Computed values

Crystal	Functional	Remark	Result
the reaction cyclo[CCHCHCHCHCH]* + O* → cyclo[CCCHCHCHCH]* + OH* on Mo(110)	harmonic transition-state theory on rev-vdW-DF2	this method missed its lab check on barriers	log10 of the forward reaction rate per site in s⁻¹ at unit coverages and 200 °C -2.4; log10 of the forward reaction rate per site in s⁻¹ at unit coverages and 300 °C 0.4; log10 of the forward reaction rate per site in s⁻¹ at unit coverages and 400 °C 2.4; base-10 logarithm of the per-site reverse rate constant in s⁻¹ at 300 °C and unit coverages 6.6
elementary step COH* + * → CO* + H* on Ru(10-11)	harmonic transition-state theory on RPBE//rev-vdW-DF2	-	base-10 logarithm of the forward reaction rate constant in s⁻¹ at 200 °C 3.9; base-10 logarithm of the forward reaction rate constant in s⁻¹ at 300 °C 5.6; base-10 logarithm of the forward reaction rate constant in s⁻¹ at 400 °C 6.7; base-10 logarithm of the per-site reverse rate constant in s⁻¹ at 300 °C and unit coverages -0.7